- MoS4Te4W3 (space group Pm), uniaxial [010] strain of +2%: LDA DOS within ~0.4 eV of E_F 0.321 states/eV per atom, strain energy 4.120 meV/atom, uniaxial stress (tension positive) 2.901 GPa